{"formula": "RuAl", "sg": "#221", "case": "B interstitial defect (B_i), B in its ground-state site, adjacent to 2 Al and 4 Ru, alpha-rhombohedral boron as the reference state", "xc": "r²SCAN", "remark": "not checked against measurements", "solution energy (without zero-point energy) [eV]": 0.86}
{"formula": "Ti2CN", "sg": "#141", "case": "Ru-for-C substitution (Ru_C), atomically ordered alloy", "xc": "RPBE on r²SCAN geometries", "remark": "not checked against measurements", "solution energy (against bulk Ru and diamond) [eV]": 6.26}